First-principles data

Cs₄SnO₄ (space group C2/m) | MACE-MPA-0 (machine-learned potential) (remark: doubtful: it relaxed to a cell whose proportions differ from the given one's by over 8%) | softest optical mode frequency at q = 0 (negative if unstable): -126.4 cm^-1
EuPtAl₂ (space group R3̄m) | hybrid DFT (HSE06) | softest optical mode frequency at q = 0 (negative if unstable): 66.92 cm^-1
GaAlP2 (space group P3m1) | DFT-PBEsol | softest optical mode frequency at q = 0 (negative if unstable): 65.65 cm^-1 | direction-averaged optical dielectric constant: 9.408 | directionally averaged long-wavelength refractive index: 3.067
neptunium triiodide (space group P6₃/m) | PET-OMat-S+D3(BJ) (machine-learned potential) (remark: not the ground state) | softest optical mode frequency at q = 0 (negative if unstable): 53.01 cm^-1